{"formula": "Au2SbF8", "sg": "C2/m", "xc": "r2SCAN+rVV10", "F 2p PDOS per atom integrated over occupied states": 5.6, "occupied F 2p band center relative to the Fermi level [eV]": -4.41}
{"formula": "NaHoGeO4", "sg": "Pnma", "xc": "r2SCAN", "O 2p PDOS per atom integrated over occupied states": 5.0, "oxygen 2p band centre (filled states only, valence band top at zero) [eV]": -1.63}
{"formula": "FeAlF6", "sg": "R-3, no. 148", "xc": "r2SCAN+U", "Fe 3d PDOS per atom integrated over occupied states": 5.5, "iron 3d band centre (filled states only, valence band top at zero) [eV]": -4.73, "Al 3p PDOS per atom integrated over occupied states": 0.5, "aluminum 3p band centre (filled states only, valence band top at zero) [eV]": -3.20, "F 2p PDOS per atom integrated over occupied states": 5.7, "fluorine 2p band centre (filled states only, valence band top at zero) [eV]": -1.89}
{"formula": "BaLaFeO4", "sg": "Pnma, no. 62", "xc": "r2SCAN+U", "Ba 5p PDOS per atom integrated over occupied states": 5.9, "barium 5p band centre (filled states only, valence band top at zero) [eV]": -11.32, "La 5d PDOS per atom integrated over occupied states": 1.2, "lanthanum 5d band centre (filled states only, valence band top at zero) [eV]": -2.76, "La 4f PDOS per atom integrated over occupied states": 0.2, "lanthanum 4f band centre (filled states only, valence band top at zero) [eV]": -1.84}